DFT results

SG4 predicts that Ti_Al in InAlO2 in R-3m (1 in 7) (remark: doubtful) has an energy of substitution of 0.08 eV.